Q: What does DFT (PBEsol) give for Pd2Zn3 in R-3m, no. 166 (remark: doubtful)?
A: The density of states within about 0.4 eV of the Fermi level is 0.217 states/eV per atom.

Q: What does HSE06 hybrid DFT give for CrPd8 (110) in I4/mmm, no. 139 (11.6 Å film) (remark: not the ground state)?
A: The theoretical band gap is 0.00 eV.

Task: estimate the PET-OMat-S (machine-learned potential) result for Cu3AuAg2Zn8 in Pm.
Answer: bulk modulus 78 GPa

Task: estimate the r2SCAN meta-GGA result for Ti2TaMoC3 in P-1, no. 2.
Answer: mean distance from Mo to its 5 nearest neighbours 2.173 Å